Simulation summary

According to RPBE, lattice diffusion of Mo in fcc Ir (remark: the same calculation in r2SCAN missed its lab check) has an E_m of the substitutional Mo–Ir vacancy pair of 2.86 eV.